Computed values

1. amorphous InGaZnO4 (cooled at 270 K/ps), Ga atom (bonded to 5 O at 1.88 to 2.00 Å), defect-free, quenched sample 7: HSE06 on r2SCAN geometries (remark: such values missed their lab check; a learned potential made the glass; the sign means little, as η is near 1) quadrupole coupling C_Q of ⁷¹Ga -17.6 MHz
2. the gas-phase dissociative ionization e⁻ + SnMe(OMe) → SnMe + OCH3⁺ (rearranged) + 2 e⁻: ωB97M-V//ωB97X-D3(BJ) (remark: not checked against measurements) thermochemical threshold energy at 0 K 10.49 eV